First-principles data

According to WC, CoGeRuTi(110) surface (F-43m) (8.4 Å thick) has a net moment of 0.00 μB per atom.